DFT results

[AM05] RbBi2 (space group Fd-3m): lattice parameter along the a axis = 9.532 Å [experiment: a = 9.609 Å (C15)]